optB88-vdW//rev-vdW-DF2 predicts that H2 adsorbed on Ru(0001) precovered with 1.9 dmpd per nm² (1.59 nm² cell, dmpd: 2,4-dimethylpentadienyl) (remark: the same calculation in rev-vdW-DF2 missed its lab check on clean surfaces; an adsorbed state may be short-lived; it may split as it lands; the clean surface's cell may differ in width) has a change in adsorption energy from the clean surface (positive if weaker) of 0.26 eV.
RPBE//rev-vdW-DF2 gives MoCl5 adsorbed on Mo(110) precovered with 3.6 C2H5 per nm² (1.12 nm² cell) (remark: the same calculation in rev-vdW-DF2 missed its lab check on clean surfaces; the layer rearranges into a higher form than its reference, and a lower one may exist; it may split as it lands; an adsorbed state may be short-lived) a change in adsorption energy from the clean surface (positive if weaker) of 1.03 eV.
RPBE//rev-vdW-DF2 predicts that HCOOH adsorbed on the (111) face of rhodium already covered with 1.9 cyclopentadienyl ligands per square nanometer (surface cell area 1.57 nm²) (remark: the same calculation in rev-vdW-DF2 missed its lab check on clean surfaces; an adsorbed state may be short-lived; the clean surface's cell may differ in width) has a change in adsorption energy from the clean surface (positive if weaker) of 0.16 eV.
r2SCAN+rVV10//rev-vdW-DF2 gives Ni(EtCp)2 adsorbed on Al/Ni-terminated NiAl(110) precovered with 12.2 Al per nm² (1.64 nm² cell) (remark: the same calculation in rev-vdW-DF2 missed its lab check on clean surfaces; it binds differently on the clean surface) a change in adsorption energy from the clean surface (positive if weaker) of -0.35 eV.